First-principles data

Compound  System  Theory  Remark  Fermi-referenced Ir 4f7/2 XPS binding energy calibrated to a single measured peak [eV]  Binding energy offset of the iridium 4f7/2 photoemission peak from the substrate's own peak [eV]
clean Ir(111)  surface Ir atom (bonded to 9 Ir, and to Si of the adsorbate; 0.1 Å above the adsorbate-free surface's top heavy atom) beside intact adsorbed SiHCl3, surface coverage 0.98 nm⁻²  RPBE ΔSCF on r2SCAN+rVV10 geometries  its lab check passed, but had no case like this; partly dissociated, with a bond stretched by over 18%; at best metastable, as a reacted form is lower  60.49  -0.32